| compound | theory | E_seg at the most stable site [eV] | lattice volume expansion per solute atom [Å3] |
|---|---|---|---|
| Ge dissolved in Pt at 400 K | DFT (r2SCAN) | -1.15 | -0.633 |
| Zr dissolved in Al at 450 K | DFT (r2SCAN) | -0.743 | 9.44 |